Simulation summary

* Ru2CoNi2Al3 [R3m], neutral Ru vacancy (14-fold site), 32-atom cell, from the pure elements: GGA-PBEsol defect formation energy 0.93 eV
* tetragonal CaGe2IrMn [I-4m2]: r2SCAN meta-GGA K_0 98 GPa
* (110)-oriented tetragonal Ag4HfZn5 surface [P4/mmm], thickness t = 4.3 Å: r2SCAN meta-GGA mean nearest-neighbour (NN) spacing 2.653 angstrom, height difference between the highest and lowest nuclei in the film 3.064 angstrom, shortest interatomic contact 2.621 angstrom
* (110)-oriented tetragonal Ir5TaW4 surface [P4/mmm], thickness t = 3.9 Å: GGA-PBEsol work function 4.66 eV
* hexagonal GaInSeTe [P6_3mc], two-dimensional crystal, 1 ML: DFT-LDA (remark: doubtful) CBM depth below vacuum 4.55 eV
* (110)-oriented tetragonal CuMg2Sc2 surface [I4/mmm], thickness t = 9.2 Å: r2SCAN meta-GGA surface energy γ 1.13 J/m²
* trigonal S5Se5Sn4V [P3m1], neutral Sn vacancy (Vac_Sn) (site 3 of 4), supercell of 45 atoms: r²SCAN+D3(BJ) (remark: doubtful: the cells may differ in a second way, such as a distortion that only some of them made, so their differences needn't come from the stated change) maximum spin magnetic moment on a single atom 1.670 μ_B
* orthorhombic Al6CoRh2Ru3 [Immm]: GGA-PBEsol DOS near E_F (about ±0.4 eV) 0.504 states/eV per atom, isotropic shear modulus μ (Hill approximation) 127.1 GPa, VRH Young's modulus 318.2 GPa, polycrystalline Poisson's ratio ν (Hill average) 0.252, longitudinal sound velocity v_l (polycrystalline) 6.976 km s⁻¹, transverse wave speed c_T in a polycrystalline solid 4.019 km s⁻¹
* (10-10)-oriented hexagonal KSbSr surface [P6_3/mmc], thickness t = 20.0 Å: DFT-LDA work function 3.87 eV
* monoclinic LiP [P2_1/c], Ca dopant on a Li site (CaLi) (9-fold site), on 1 of 32 sublattice sites: DFT-LDA (remark: doubtful: it includes the strain energy of another functional's geometry) substitution energy 0.16 eV
* C40 NbSi2 [P6422], (11-20) surface, 4.0 Å film: r²SCAN+SOC DOS near E_F (about ±0.2 eV) 0.549 states/eV per atom
* ScZrRh2 [P4/mmm]: r²SCAN+SOC DOS near E_F (about ±0.4 eV) 0.714 states/eV per atom
* Se4Te2Zr3, neutral Se vacancy (VSe) (site 2 of 2) in a sheet, 27-site supercell, all Δμ = 0 relative to the elemental phases: HSE06 hybrid DFT (remark: doubtful: it includes the strain energy of another functional's geometry) defect formation energy 3.24 eV
* ScAgF4 [P21/c], (010) surface, 12.9 Å film: AM05 CBM depth below vacuum 3.70 eV
* tetragonal BFe2 [I4/mcm], Ga dopant on a B site (GaB), with 12.5% gallium: r2SCAN meta-GGA DOS near E_F (about ±0.4 eV) 0.483 states/eV per atom, spin polarization ratio near the Fermi energy -41.95 %, net spin magnetization integrated over the cell 36.26 μ_B, maximum spin magnetic moment on a single atom 2.451 μ_B
* tetragonal Ge2N4Zr [I-42d]: GGA-PBEsol conduction-band effective mass 0.68 mₑ
* tetragonal HfN5Ti4 [I4/mmm]: TM DOS near E_F (about ±0.4 eV) 0.416 states/eV per atom
* (10-10)-oriented hexagonal Bi2MgZr6 surface [P-62m], thickness t = 20.2 Å: MGGAC DOS near E_F (about ±0.2 eV) 0.786 states/eV per atom
* (10-10)-oriented trigonal CoIr surface [P-3m1], thickness t = 9.2 Å: HSE06 hybrid DFT (remark: doubtful: it includes the strain energy of another functional's geometry) surface energy γ 2.31 J/m²
* (110)-oriented tetragonal CoNb2Rh surface [P4/mmm], thickness t = 7.9 Å: DFT-LDA (remark: doubtful: it includes the strain energy of another functional's geometry) surface energy γ 2.81 J/m²
* tetragonal Fr2LiNaTe2 [P-4m2]: HSE06 hybrid DFT calculated bandgap energy 2.52 eV
* (010)-oriented monoclinic Ge2NiPt surface [P2_1/m], thickness t = 3.6 Å: HSE06 hybrid DFT (remark: doubtful: it includes the strain energy of another functional's geometry) surface energy γ 1.15 J/m²
* trigonal CHf2N4 [P-3m1]: LAK calculated E_g (direct) 3.300 eV
* monoclinic Cd2Hg2MgSe10Zn5 [Pm]: vdW-DF3-opt2 (remark: doubtful: it includes the strain energy of another functional's geometry) heat of formation -0.62 eV per atom